First-principles data

hexagonal Zr$_2$FeSi$_3$ (P6$_3$/mmc, No. 194) | GGA-PBEsol | DOS near E$_F$ (about ±0.4 eV) 0.664 states/eV per atom | G$_H$ 106.3 GPa | Young's modulus (Voigt–Reuss–Hill average) 266.0 GPa | elastic tensor component C$_{11}$ 297.6 GPa | elastic tensor component C$_{12}$ 107.5 GPa | elastic tensor component C$_{13}$ 107.8 GPa
tetragonal Pb$_2$CdTe$_3$ (I4/mmm, No. 139) | HSE | calculated energy gap 0.0 eV
monoclinic MgGa (C2/m, No. 12) | r²SCAN | shortest Mg nearest-neighbour distance 2.878 Å | largest Mg–ligand distance in the first coordination shell 3.311 Å
monoclinic Y$_2$ScBiS$_6$ (C2/m, No. 12), on the lattice of Y2LuScS6 | r²SCAN | electron effective mass m* 0.37 m₀
YGaCl6 (Fm-3m) | HSE | E$_f$ -1.7 eV/atom
orthorhombic LiAgAuTaTe$_4$ (P222, No. 16) | r²SCAN | density 6.295 g/cc | ⟨d$_{NN}$⟩ 2.703 Å | lattice parameter a 6.145 Å | lattice parameter b 6.399 Å | cell length c 6.728 Å | mean bond length between the Au site and its 4 nearest neighbours 2.732 Å
monoclinic FeCo$_2$S$_4$ (C2/m, No. 12) | HSE (remark: doubtful: the cell isn't fully relaxed) | largest atomic spin magnetic moment 3.558 μ_B
orthorhombic CH$_4$N$_2$Te (Pnma, No. 62) | GW (G₀W₀@HSE06) | calculated energy gap 5.0 eV
rhombohedral CsOsBr$_6$ (R$\bar{3}$m, No. 166) | rSCAN | magnetic moment 0.4 μ_B/atom
CaCuAs (P-6m2) | PET-OMAD-S (machine-learned potential) | elastic tensor component C$_{44}$ 27.29 GPa | Poisson's ratio (Hill) 0.250 | v$_L$ (polycrystal) 4.856 km/s | v$_t$ (polycrystal) 2.804 km/s | Debye temperature derived from elastic moduli 343.2 K
hexagonal LaLi$_3$Al$_2$ (P6/mmm, No. 191), +1% uniaxial strain along [11-20] | HSE (remark: doubtful: the cells may differ in a second way, such as a distortion that only some of them made, so their differences needn't come from the stated change) | DOS near E$_F$ (about ±0.2 eV) 0.512 states/eV per atom
tetragonal TaPt$_6$Ga (P4/mmm, No. 123) | PET-MAD-S 1.6 (machine-learned potential) | bulk modulus 196 GPa
CaAg6Ge2 (P4/mmm), -1% biaxial strain in the (001) plane | SOGGA | DOS near E$_F$ (about ±0.2 eV) 0.286 states/eV per atom | elastic strain energy 1.149 meV atom⁻¹ | average in-plane stress (tensile positive) -0.881 GPa
Cr2TaHfC4 (P2/m) | MACE-MPA-0 (machine-learned potential) (remark: not the ground state) | bulk modulus 279 GPa
cubic krypton (Fm$\bar{3}$m, No. 225), at 4 GPa | HISS | calculated energy gap 9.6 eV [experiment: Kr (solid, Fm-3m) at ambient pressure: band gap 11.7 eV (from Wannier series limit, n=2 and 3 lines, optical exciton series)]
tetragonal ordered HgS$_{0.5}$Se$_{0.5}$ (I4$_1$/amd, No. 141) | r²SCAN | density 9.463 g/cc | ⟨d$_{NN}$⟩ 2.749 Å | lattice parameter a 5.672 Å | cell length c 11.17 Å | mean bond length between the Hg site and its 6 nearest neighbours 2.823 Å